Simulation summary

At the PW6B95-D3(BJ)//ωB97X-D3(BJ) level, the gas-phase conversion of Zn(CH3)2 to Zn(SiH3)(CH3) via silylation by SiH4 with release of CH4 (remark: not checked against measurements) shows an activation enthalpy at 298 K (from separated reactants, singlet path) of 174.7 kJ/mol.
At the harmonic transition-state theory on RPBE//rev-vdW-DF2 level, protonation of adsorbed acac by H2O* to form Hacac* and OH* on Co(0001) (Hacac: acetylacetone (enol), acac: acetylacetonate) shows a log10 of the forward rate constant in s⁻¹ (200 °C, per site at unit coverages) of 7.2, a log10 of the forward rate constant in s⁻¹ (300 °C, per site at unit coverages) of 8.0, a log10 of the forward rate constant in s⁻¹ (400 °C, per site at unit coverages) of 8.6 and a log10 of the backward rate constant in s⁻¹ (300 °C, per site at unit coverages) of 11.0.
According to r2SCAN+rVV10//rev-vdW-DF2, atomic H adsorbed on Ru(0001) precovered with 1.9 dmbd per nm² (1.59 nm² cell, dmbd: 2,3-dimethylbutadiene) (remark: the same calculation in rev-vdW-DF2 missed its lab check on clean surfaces) has a formation energy (against H2(g)) of -0.74 eV.
At the RPBE//PBE0-D3(BJ) level, the gas-phase reaction CoCp2 → Co + [CH]1[CH][CH][CH]([CH]2[CH][CH][CH][CH]2)[CH]1 (remark: not checked against measurements; a ground state's spin is unsure) shows a reaction enthalpy at 298 K of 438.4 kJ/mol.
At the RPBE on r2SCAN+rVV10 geometries level, one Cr atom on free-standing single-layer 1H-MoS2 with 3 vacant S columns around one ring (remark: not checked against measurements; assumes that the spin changes freely; leaving the opening costs more) shows a barrier to pass through the sheet from where it lands of 1.29 eV.
At the PBE0-D3(BJ)//ωB97X-D3(BJ) level, the gas-phase ligand exchange Ru(EtCp)2 + Al(CH3)3 → Ru(EtCp)(CH3) + Al(EtCp)(CH3)2 (remark: not checked against measurements) shows a transition-state enthalpy at 298 K (relative to the separated reactants, singlet path, step 1 of 2) of 133.2 kJ/mol.
According to LAK on r2SCAN geometries, a Ga atom (bonded to 5 O at 1.86 to 2.29 Å) in low-density non-crystalline InGaZnO4 (mass density 5.53 g/cm³) (defect-free, quenched sample 3) (remark: such values missed their lab check; a learned potential made the glass) has a quadrupole coupling C_Q of ⁷¹Ga of -24.9 MHz.
According to ωB97M(2)//PBE0-D3(BJ), the gas-phase reaction Hf(OiPr)4 + HF → HfF(OiPr)3 + iPrOH (remark: not checked against measurements; the saddle lies below the separated products; the reactants first form a complex; the barrier from the reactants' complex may be much higher) has an activation enthalpy at 298 K (one step, from separated reactants) of -43.2 kJ/mol.